Calculated properties

Al/Sc-terminated Al3Sc(111) with adsorbed ScHBr2 by rev-vdW-DF2 => nearest surface Al distance from adsorbate Sc 2.73 Å, shortest Sc(adsorbate)–Sc(surface) bond length 3.65 Å, nearest surface Sc distance from adsorbate Br 2.79 Å, nearest surface Al distance from adsorbate H 1.89 Å, nearest surface Sc distance from adsorbate H 2.15 Å, maximum Sc–Br bond distance in the adsorbate 2.61 Å